Relaxed structures from a DFT study of the reaction MoO2(acac)2* → MoO(acac)2* + O* on Mo(321) precovered with 5.4 CH3 per nm²

They can include metastable forms and reference structures, such as a clean host or a free molecule. Learned potentials proposed many of the starting structures, and made any amorphous part.

A slab (C9H27Mo99), relaxed in rev-vdW-DF2 with the first 45 atoms held:
135
Lattice="13.6343 0 0 -5.9991 12.2436 0 0 0 27.5" pbc="T T F"
Mo 0 0 6
Mo 2.363 1.36 6
Mo 4.727 2.721 6
Mo 7.09 4.081 6
Mo 9.453 5.442 6
Mo -1.818 6.802 6
Mo 0.545 8.162 6
Mo 2.909 9.523 6
Mo 5.272 10.883 6
Mo 9.271 0.291 6.841
Mo 11.635 1.652 6.841
Mo 0.364 3.012 6.841
Mo 2.727 4.373 6.841
Mo 5.09 5.733 6.841
Mo 7.453 7.093 6.841
Mo -3.818 8.454 6.841
Mo -1.454 9.814 6.841
Mo 0.909 11.175 6.841
Mo 4.908 0.583 7.683
Mo 7.272 1.943 7.683
Mo 9.635 3.304 7.683
Mo -1.636 4.664 7.683
Mo 0.727 6.025 7.683
Mo 3.09 7.385 7.683
Mo 5.454 8.745 7.683
Mo 7.817 10.106 7.683
Mo -3.454 11.466 7.683
Mo 0.545 0.875 8.525
Mo 2.909 2.235 8.525
Mo 5.272 3.595 8.525
Mo 7.635 4.956 8.525
Mo 9.998 6.316 8.525
Mo -1.272 7.677 8.525
Mo 1.091 9.037 8.525
Mo 3.454 10.397 8.525
Mo 5.817 11.758 8.525
Mo 9.817 1.166 9.366
Mo 12.18 2.526 9.366
Mo 0.909 3.887 9.366
Mo 3.272 5.247 9.366
Mo 5.636 6.608 9.366
Mo 7.999 7.968 9.366
Mo -3.272 9.328 9.366
Mo -0.909 10.689 9.366
Mo 1.454 12.049 9.366
Mo 3.083 0.108 10.194
Mo 5.442 1.47 10.212
Mo 7.815 2.841 10.212
Mo 10.184 4.197 10.214
Mo -1.085 5.558 10.217
Mo 1.28 6.92 10.227
Mo 3.64 8.284 10.235
Mo 5.995 9.632 10.242
Mo -5.277 10.997 10.225
Mo 3.479 3.125 11.048
Mo 5.83 4.494 11.037
Mo 12.378 0.415 11.052
Mo 1.122 1.773 11.073
Mo 8.209 5.87 11.064
Mo -3.065 7.23 11.072
Mo -0.694 8.572 11.074
Mo 1.66 9.931 11.068
Mo 4.018 11.305 11.08
Mo -0.392 11.578 11.84
Mo 7.979 0.691 11.868
Mo 10.362 2.067 11.904
Mo -0.88 3.423 11.898
Mo 1.463 4.794 11.906
Mo 3.821 6.128 11.864
Mo 6.165 7.492 11.916
Mo 8.545 8.846 11.923
Mo -2.707 10.239 11.882
Mo 8.379 3.68 12.716
Mo -4.74 11.823 12.733
Mo 3.656 1.005 12.806
Mo 6.033 2.343 12.76
Mo 10.766 5.034 12.772
Mo -0.531 6.429 12.785
Mo 1.871 7.752 12.797
Mo 4.211 9.122 12.845
Mo 6.57 10.465 12.794
Mo 12.853 1.247 13.512
Mo 1.645 2.56 13.478
Mo 4.039 4.068 13.463
Mo 6.401 5.39 13.51
Mo 8.718 6.686 13.513
Mo -2.587 8.078 13.497
Mo -0.223 9.409 13.467
Mo 2.08 10.869 13.471
Mo 4.506 12.146 13.484
Mo -0.321 4.184 14.248
Mo -2.192 11.086 14.234
Mo 6.233 0.208 14.29
Mo 10.881 2.872 14.276
Mo 1.976 5.562 14.269
Mo -4.482 9.708 14.256
Mo 8.503 1.577 14.358
Mo 4.403 6.906 14.362
Mo 6.732 8.347 14.395
C 3.023 1.167 15.033
C 3.708 10.514 14.969
H 4.227 9.533 15.051
H 2.056 1.696 15.346
C 7.754 5.906 15.438
H 4.416 11.248 15.457
H 2.764 0.185 15.551
H 3.811 1.652 15.631
H 4.157 3.897 15.624
H 7.11 4.994 15.59
H 2.82 10.445 15.642
H -0.459 1.373 15.682
C -1.013 2.36 15.735
C 3.617 4.889 15.717
H 8.774 5.571 15.712
C 9.41 2.84 16.062
H -0.23 3.069 16.143
H 10.071 3.751 16.104
C 7.868 9.426 16.146
C 7.263 0.75 16.241
H 8.403 3.268 16.208
H 7.425 6.636 16.193
H 4.303 5.495 16.34
C 5.133 7.862 16.26
H -4.771 9.961 16.297
H 2.734 4.662 16.363
H 4.037 7.964 16.449
H 0.577 12.12 16.438
H 5.523 8.861 16.518
H 7.139 10.188 16.465
H 11.918 2.221 16.575
H 8.198 0.43 16.731
H 6.843 1.602 16.8
H 9.664 2.222 16.938
H 7.92 8.627 16.902
H 5.53 7.149 16.999
